{"formula": "Ca2TaPt3Si4", "sg": "P-4m2", "case": "neutral Si vacancy (site 1 of 3), supercell size: 40 atoms, reference: pure elements", "xc": "TM", "remark": "doubtful: it includes the strain energy of another functional's geometry", "formation energy [eV]": 1.66}
{"formula": "MnAg3S4(1 0 0) surface", "sg": "I-42m", "case": "14.0-Å-thick slab", "xc": "r2SCAN", "DOS near EF (about ±0.2 eV) [states/eV per atom]": 0.339, "spin polarisation of the electronic states near the Fermi level [%]": 77.48, "max. atomic spin moment ms [μB]": 2.892}
{"formula": "HfZr3Se8", "sg": "P1", "xc": "rev-vdW-DF2", "average electron effective mass [mₑ]": 0.87}
{"formula": "Y2ScRh3", "sg": "Cmmm", "xc": "PET-OMat-S (machine-learned potential)", "ΔHf [eV atom⁻¹]": -0.87}
{"formula": "Cr4SnS8", "sg": "F-43m", "xc": "TM", "DOS near EF (about ±0.4 eV) [states/eV per atom]": 0.542, "spin polarisation of the electronic states near the Fermi level [%]": -27.68, "max. atomic spin moment ms [μB]": 1.115}
{"formula": "CaZn2Al2", "sg": "P4/nmm", "xc": "r2SCAN", "remark": "doubtful", "DOS near EF (about ±0.2 eV) [states/eV per atom]": 0.307}
{"formula": "SiSn(1 0 0) surface", "sg": "Pmna", "case": "4.2 Å film with H-terminated surfaces", "xc": "HSE06", "EA [eV]": 3.05}
{"formula": "Sc8Te3Se9", "sg": "C2", "xc": "MACE-MPA-0 (machine-learned potential)", "K0 [GPa]": 38}
{"formula": "YPd4Ga8", "sg": "C2/m", "case": "neutral Pd vacancy, 26-atom cell", "xc": "r2SCAN", "DOS near EF (about ±0.4 eV) [states/eV per atom]": 0.311}
{"formula": "rock-salt InAs", "sg": "Fm-3m", "case": "Mo substituting for In, 1 in 16", "xc": "PBEsol", "remark": "doubtful", "substitution energy E_sub [eV]": 0.43}
{"formula": "D019 Ti3Sn", "case": "Ta replacing Sn, 1 out of 6", "xc": "r2SCAN", "DOS near EF (about ±0.4 eV) [states/eV per atom]": 1.089}
{"formula": "Ta3TeI7", "sg": "P6_3mc", "case": "Se replacing I (site 2 of 3), 1 out of 28", "xc": "HSE06+D3(BJ)", "remark": "doubtful: it includes the strain energy of another functional's geometry", "substitution energy E_sub [eV]": 0.20}
{"formula": "Nb2Si3C5", "sg": "P3m1", "xc": "LDA", "DOS near EF (about ±0.4 eV) [states/eV per atom]": 0.352}
{"formula": "Sc4Pt2PdAg", "sg": "R-3m", "case": "neutral Sc on the Pt site, supercell size: 32 atoms", "xc": "HSE06", "DOS near EF (about ±0.4 eV) [states/eV per atom]": 0.529}
{"formula": "cubic BaZrO3", "sg": "Pm-3m", "case": "Sc replacing Ba, 1 out of 8", "xc": "BEEF-vdW", "remark": "doubtful: it includes the strain energy of another functional's geometry", "substitution energy E_sub [eV]": 2.49}
{"formula": "V3Mo", "sg": "Fm-3m", "xc": "LDA", "DOS near EF (about ±0.4 eV) [states/eV per atom]": 1.400}